Calculated properties

film of In(001) [I4/mmm] on Ga2AsP(100) [P-4m2] [zincblende (110)] | r2SCAN+rVV10 (remark: this method failed a lab check: work of separation) | work of separation: 0.91 J/m²
Co(0001)–HfSiO4(100) interface | r2SCAN+rVV10 (remark: this method failed a lab check: a work of adhesion's change between two substrates) | work of separation: 1.01 J/m² | adhesion energy Wad (capped at twice the metal's surface energy): 1.01 J/m² | Young contact angle θY: 127 °
Pa-3 PdSb2(100) on Fm-3m VN(100) | r2SCAN+rVV10 | work of separation: 1.01 J/m² | minimum interfacial distance: 2.76 Å | Φ(film) − Φ(substrate): 0.92 eV
film of PbTiO3(100) [P4mm] on Si(110) [Fd-3m] | r2SCAN+rVV10 | work of separation: 1.43 J/m² | minimum interfacial distance: 1.64 Å | interface dipole potential: -1.18 eV